Simulation summary

Compound; Case; Method; Remark; Log10 of the net rate per site in s⁻¹, ignoring competing reactions (150 °C); Log10 of the net rate per site in s⁻¹, ignoring competing reactions (250 °C); Log10 of the net rate per site in s⁻¹, ignoring competing reactions (350 °C)
OH-terminated amorphous SiO2 (4.1 OH nm⁻²); "reaction Mo(cht)(CO)3 → Mo(cht)(CO)2* + CO (Mo(cht)(CO)3 = tricarbonyl(cycloheptatriene)molybdenum) at a full inhibitor layer of acetic acid (bound by AcOH + OH* → C2H3O2* + H2O; 3.4 per nm²), 1.45 nm² cell, gas at 10 Pa"; transition-state theory on r²SCAN+rVV10; "not checked against measurements; a spectator ligand has slipped on or left its metal; a structure isn't fully relaxed; from a constrained structure, not a true saddle; one patch of a glass that a learned potential made; the separated products may be too high; the slab has a lower form; with estimated vibrations"; -20.8; -17.1; -14.5
amorphous Si3N4 with 4.3 NH2 and 4.3 NH per nm²; "reaction N-H* + Ru(EtCp)2 → N-Ru(EtCp)* + EtCpH (Ru(EtCp)2 = bis(ethylcyclopentadienyl)ruthenium) at a full inhibitor layer of 2,2,6,6-tetramethyl-3,5-heptanedione (enol) (bound by Hthd + NH2* → C11H19O2* + NH3; 1.7 per nm²), 1.16 nm² cell, gas at 10 Pa"; transition-state theory on rev-vdW-DF2//r²SCAN+rVV10; "not checked against measurements; from a constrained structure, not a true saddle; its edge-sharing tetrahedra may be unusually reactive; one patch of a glass that a learned potential made; the final products' energy is unknown; the slab has a lower form; with estimated vibrations"; -91.9; -74.6; -62.8
clean (0001) facet of Ru; "reaction [C4H9S]* + Hf(OtBu)4 → OtBu* + [C4H9S]Hf(OtBu)3 (Hf(OtBu)4 = tetrakis(tert-butoxo)hafnium) at a full inhibitor layer of butanethiol (bound by BuSH → C4H9S* + ½ H2; 5.7 per nm²), 1.57 nm² cell, gas at 10 Pa"; transition-state theory on r²SCAN+rVV10; "not checked against measurements; a surface atom is drawn up, over an unknown barrier; an inhibitor lifts off the surface, over an unknown barrier; from a constrained structure, not a true saddle; the final products' energy is unknown; with estimated vibrations"; -93.6; -76.8; -65.3